Calculated properties

Calculations on the band of the O-H stretch of weakly hydrogen-bonded OH bonded to Si (one mode per cell) at the reacting site before the step O-HfCl3* + H → O-HfCl2* + HCl (earlier: HfCl4 binds at O-H and loses Cl as HCl) on hydroxylated α-cristobalite SiO2(101) (single silanols, 4.9 OH/nm²) (supercell cross-section 1.6 nm²) with rev-vdW-DF2 yield a mean length of the stretching bonds of 0.974 Å. With ωB97M-V/SMD//B3LYP-D4 with 12 explicit outer waters, we obtain for the reaction [Fe(H2O)6]³⁺ + C6H6NO6³⁻ = [Fe(C6H6NO6)(H2O)2] + 4 H2O in water (ligand, in any protonation state: nitrilotriacetate) (remark: this method missed its lab check; the method's mean absolute error on like measurements is 2.5 log units) a log10 of the binding constant at 25 °C of 23.9 and a standard Gibbs energy of reaction at 25 °C of -136.4 kJ/mol. With rev-vdW-DF2, we obtain for SiH2 on the Ni-terminated (100) surface of δ-Ni2Si (axes b < a < c) bearing 2.9 PF3 species per nm² (cell cross-section 1.05 nm^2) (remark: the layer rearranges into a higher form than its reference, and a lower one may exist) a shortest bond from adsorbate Si to surface Ni of 2.25 Å, a shortest bond from adsorbate Si to surface Si of 2.82 Å, a shortest bond from adsorbate H to surface Ni of 1.63 Å and a longest Si-H bond length within the adsorbate of 1.67 Å. With r²SCAN, we obtain for vacancy-assisted chromium migration in Ta2N in P-31m (substitutional on the Ta site, paired with a Ta vacancy, chemical potentials limited by the elemental phases or spontaneous vacancy formation, competing compounds neglected) (remark: this method missed its lab check; diffusion in real samples may be far faster) an activation energy of diffusion with equilibrium vacancies (Ta-rich) of 5.52 eV and an activation energy of diffusion with equilibrium vacancies (N-rich) of 3.97 eV. With ωB97M-V/SMD//B3LYP-D4 with no outer waters, we obtain for [V(C2H6O7P2)(H2O)4]⁺ dissolved in water (octahedral, triplet, ligand bound by 2 phosphoryl O, protonated at alcohol O and phosphoryl O ×2; ligand, in any protonation state: 1-hydroxyethane-1,1-diphosphonate) a lowest Wiberg bond order from V to the ligand's phosphoryl O of 0.49, a highest Wiberg bond order from V to the ligand's phosphoryl O of 0.54, a lowest Wiberg bond order from V to water of 0.33 and a highest Wiberg bond order from V to water of 0.35. Calculations on SiH3N(CH3)2 adsorbed on Ni/Si-terminated NiSi(111) precovered with 1.9 acac per nm² (1.54 nm² cell, acac: acetylacetonate) with r2SCAN+rVV10//rev-vdW-DF2 (remark: the same calculation in rev-vdW-DF2 missed its lab check on clean surfaces; an adsorbed state may be short-lived) yield an adsorption energy (negative if bound) of -0.54 eV. Calculations on the Ge_Al–Ge_Al pair in alpha-Al2O3 (charge -1, spin 1/2, about C1 symmetry, nucleus: O with 3 Al at 1.85 to 1.98 Å and 1 Ge at 2.14 Å, 2.14 Å from the atom with the most spin) with HSE (remark: this charge is never the stable one) yield a net p spin on the atom (in its PAW sphere) of 0.037 electrons. With rev-vdW-DF2//r2SCAN+rVV10, we obtain for the reaction 1/2 F2(g) → F(surface) on initially bare Ag(111), after adsorbing 10.4 F per nm² (0.86 nm² cell) (remark: r2SCAN+rVV10 missed its lab check; a rebuilt layer, which a real surface needn't reach) a mean reaction energy (from zero up to this coverage) of -2.27 eV and a mean reaction energy (from 7.0 per nm² up to this coverage) of -2.03 eV.